Calculated properties

Q: What does HSE06 on r2SCAN geometries give for an O atom (bonded to 1 In, 1 Ga and 1 Zn; 3.94 Å from the defect) at interstitial H (charge -1; as a hydroxyl; nearest metals Ga at 2.3 Å, Zn at 2.6 Å, In at 2.8 Å, In at 2.8 Å and Zn at 2.9 Å) in a-InGaZnO4 (low density, 5.53 g/cc) (remark: such values missed their lab check; a learned potential made the glass; it may ionize in a larger cell; metals trap two of the electrons, and in HSE06 such forms are almost never as stable as charge +1; includes a lasting rearrangement of the glass)?
A: The ¹⁷O quadrupolar coupling constant C_Q is 4.06 MHz.